With PBEsol, we obtain for TaNb2Au6 in R-3m (at 6 GPa) a lowest ω_opt(Γ) (< 0 if imaginary) of 54.22 cm^-1.